Mo8WNb2 [#12], (0 0 1)-oriented surface, 20.4 Å thick film
functional: r2SCAN+rVV10
density of states within about 0.2 eV of the Fermi level: 0.658 states/eV per atom